DFT results

MgZnO2 in Cm, +0.8% biaxial strain in the (001) plane by r²SCAN -> longest distance from Zn to its first shell of neighbours 2.001 Å, strain normal to the (001) plane -0.875 %
hexagonal Sc2InTe in P6_3/mmc, lattice parameters set to Sc2InSe values by SG4 -> density of states within about 0.2 eV of the Fermi level 0.586 states/eV per atom
orthorhombic ordered TaAs0.5P0.5 in Imm2, ordered, space group Imm2, 33% unlike pairs by PET-OMat-S (machine-learned potential) -> volume 16.8 Å³ per atom
NbW2S5Se in P3m1 by r2SCAN+rVV10 -> density of states within about 0.2 eV of the Fermi level 0.445 states/eV per atom
tetragonal Ti4Ni5Ga in P4/mmm by HSE -> calculated band gap 0.00 eV
tetragonal Mg4MnSe4Te in I-4 by PET-OMat-S (machine-learned potential) -> lowest optical phonon at the zone centre (negative if imaginary) 70.90 cm⁻¹
monoclinic CrNi2Te4 in C2/m by GGA-PBEsol -> density of states within about 0.2 eV of the Fermi level 0.647 states/eV per atom, spin polarisation near the Fermi level 0.55 %, largest spin moment on one atom 2.251 μB
PbGe5Se8 in C2/m by rVV10 -> density of states within about 0.4 eV of the Fermi level 0.543 states/eV per atom
orthorhombic MnCoNi14 in Amm2, -1.2% uniaxial strain parallel to [010] by GGA-PBEsol -> density of states within about 0.4 eV of the Fermi level 1.455 states/eV per atom, spin polarisation near the Fermi level -49.55 %, largest spin moment on one atom 2.907 μB, energy relative to the unstrained cell 1.453 meV/atom, uniaxial stress, positive in tension -3.846 GPa
BaSc2SnO6 in P4/mmm, on the lattice of BaAl2SnO6 by MS-PBEl -> density of states within about 0.2 eV of the Fermi level 0.305 states/eV per atom
tetragonal TaMnNiRh in I-4m2, lattice parameters set to TaMnIrRh values by GGA-PBEsol -> transverse speed of sound in a polycrystal 2.408 km/s, elastic Debye temperature 330.8 K
triclinic ordered CdMnS0.5Se1.5 in P1, +1.2% uniaxial strain parallel to [001] by AK13 -> hole mass (harmonic mean over directions) 1.101 m_e, largest spin moment on one atom 4.499 μB
orthorhombic FePtCu in Imm2, parallel spins by r²SCAN -> calculated band gap 0.00 eV
orthorhombic Cu3In2Ag in Amm2 by r2SCAN+D4 (remark: doubtful: it includes the strain energy of another functional's geometry) -> formation energy 0.06 eV per atom
orthorhombic Ba2SnWS6 in Pmn2_1 by SevenNet-l3i5 (machine-learned potential) (remark: doubtful: it relaxed to a cell whose proportions differ from the given one's by over 8%) -> bulk modulus 36 GPa
monoclinic Mg2Hg5STe6 in Cm by PET-MAD-S 1.6 (machine-learned potential) -> bulk modulus 39 GPa